Simulation summary

Si2CGe [R3m], Al substituting for Si (next to 1 Ge and 3 Si), 1 in 14
functional: r2SCAN
lattice constant a: 3.511 Å
lattice constant c: 17.86 Å
mean distance from the doped site to its 4 nearest neighbours: 2.340 Å
change in volume per atom: 0.200 %

orthorhombic Li$_2$S [Immm], point defect Cl$_{\mathrm{S}}$, +3.6% biaxial strain in the (110) plane, 1/16 doping
functional: PBE
lattice constant a: 4.002 Å
lattice constant b: 4.177 Å
lattice constant c: 5.907 Å
mean distance from the doped site to its 8 nearest neighbours: 2.721 Å
change in volume per atom: 0.160 %

zinc-blende CuCl
functional: PBEsol
lattice constant a: 5.292 Å
density: 4.438 g/cm³
mean distance to the nearest neighbour: 2.291 Å
shortest distance between two atoms: 2.291 Å
experiment: a = 5.416 Å (nantokite), density 4.139 g/cm³

Si$_2$Ge$_2$H, two-dimensional crystal
functional: PBEsol
lattice constant a: 3.919 Å
lattice constant b: 6.765 Å
height between the outermost atoms: 13.52 Å